Computed values

Ca4N2ClI (#166), biaxial ε_∥ = +1.2%, (11-20) plane; r²SCAN (remark: without LO-TO splitting); highest zone-center phonon: 487 cm-1
HgZnSSe (R3m); r²SCAN (remark: without LO-TO splitting); highest zone-center phonon: 293 cm-1
gadolinium niobate (GdNbO4) (#141), lattice fixed to that of GdVO4; HSE (remark: without LO-TO splitting); highest zone-center phonon: 988 cm-1
V3Cu (#65); HSEsol (remark: without LO-TO splitting); highest zone-center phonon: 260 cm-1
MgZnPbSnTe4 (#10); SevenNet-l3i5 (machine-learned potential) (remark: without LO-TO splitting); highest zone-center phonon: 168 cm-1
HfTaPt10 (#12), -3% biaxial strain in (001), no Poisson relaxation; GGA-PBEsol (remark: without LO-TO splitting); highest zone-center phonon: 217 cm-1
Sb3AlN3P (#156), lattice fixed to that of In3AlN3P; GGA-PBEsol (remark: without LO-TO splitting); highest zone-center phonon: 567 cm-1
NbPd2 (Immm); PET-OMAD-S (machine-learned potential) (remark: without LO-TO splitting); highest zone-center phonon: 196 cm-1